Calculated properties

Sn occupying Mo sites at a symmetric tilt boundary in C11b MoSi2 (boundary plane (112), tilt axis [1-10]), 1.22 at/nm² of solute
functional: RPBE
remark: not checked against measurements
segregation energy from the same sort of site in bulk MoSi2 (negative if bound) (most stable site): -2.13 eV